First-principles data

Zr at the Rh/SiO₂ coincidence phase boundary, (111) plane of Rh against the O-terminated (0001) plane of α-quartz SiO₂, one solute atom per 0.81 nm², with SiO₂ strained -1.5% and -1.5% to fit a 13:4 surface-cell match at 13.9° rotation by RPBE (remark: not checked against measurements; an idealized interface, with no sites tried inside the SiO2) => segregation energy from a substitutional site in bulk Rh (negative if bound) (most stable site) -3.45 eV
Mn-segregated Rh(111)/TiN(001) coincidence interface, substituting at the most open Rh lattice site, areal density one solute per 1.00 nm², 16:11 cell matching, rotation angle 4.3°, TiN in-plane strains of 2.4% and -0.8% by r2SCAN meta-GGA (remark: not checked against measurements; an idealized interface, with no sites tried inside the TiN) => segregation energy from a substitutional site in bulk Rh (negative if bound) -0.09 eV
Zn at the Σ9 (114)[1-10] symmetric tilt grain boundary in fcc Rh, substituting on the most open Rh site, one solute atom per 1.23 nm² by r2SCAN meta-GGA (remark: this method missed its lab check) => segregation energy from a substitutional site in bulk Rh (negative if bound) -0.28 eV
Al segregated to the coincidence interface between Rh(111) and N-terminated wurtzite AlN(0001̄), substituting at the most open Rh lattice site, areal density one solute per 0.75 nm², 4:3 cell matching, rotation angle 30°, AlN in-plane strains of -0.1% and -0.1% by r2SCAN meta-GGA (remark: not checked against measurements; an idealized interface, with no sites tried inside the AlN) => segregation energy from a substitutional site in bulk Rh (negative if bound) -0.25 eV
Ru-segregated Rh(111)/Ti(0001) coincidence interface, solute on the most open Rh site, 1.00 nm² per solute atom, 16:13 surface-cell match, 13.9° rotation, Ti strain 1.6% and 1.6% by r2SCAN meta-GGA (remark: not checked against measurements; an idealized interface, with no sites tried inside the Ti; a lower structure may exist) => segregation energy from a substitutional site in bulk Rh (negative if bound) 0.37 eV
Mg at the Rh(111)/TaN(0001) coincidence interface with Ta-terminated WC-type TaN, solute at an Rh site, 3.3 Å from the interface plane, 1.00 nm² of interface per solute atom, matching 16:13 surface unit cells, rotated 13.9°, TaN at 1.5% and 1.5% strain by r2SCAN meta-GGA (remark: not checked against measurements; an idealized interface, with no sites tried inside the TaN) => segregation energy from a substitutional site in bulk Rh (negative if bound) -0.09 eV
Mo at the coincidence interface of Rh(111) with Si-terminated 3C-SiC(111), one solute atom per 0.75 nm², matched at 4:3 surface cells, rotated by 30°, SiC strained by 0.7% and 0.7% by r2SCAN meta-GGA (remark: not checked against measurements; an idealized interface, with no sites tried inside the SiC) => segregation energy from a substitutional site in bulk Rh (negative if bound) (most stable site) -0.07 eV
Co at the coherent interface of Rh(111) with Ru(0001), one solute atom per 0.75 nm², matched at 1:1 surface cells, rotated by 0°, Ru strained by -0.6% and -0.6% by RPBE (remark: not checked against measurements; an idealized interface, with no sites tried inside the Ru) => segregation energy from a substitutional site in bulk Rh (negative if bound) (most stable site) 0.03 eV